Simulation summary

1. Zn3InAsSe3 in Pmm2, temperature: 300: Boltzmann equation in r²SCAN Tr(κ_L)/3 (r2SCAN, T = 300 K) 10.6 W/m-K, lattice thermal conductivity along the least conductive direction at 300 K (BTE, r2SCAN) 9.72 W/m-K, κ_L anisotropy (max/min) at 300 K from the r²SCAN phonon BTE 1.16, r2SCAN BTE mode-averaged phonon linewidth normalized by frequency at 300 K 1.19 %, fractional contribution of intermode tunnelling to κ_ph at T = 300 K from the phonon Boltzmann equation in r2SCAN 1.01 %